First-principles data

According to PBEsol+U, Na2H2OS (Pm, monoclinic) has a calculated Eg of 2.8 eV.
According to mBJ, Pb2ZrHfO6 (Pmm2, orthorhombic) has a calculated Eg of 3.3 eV.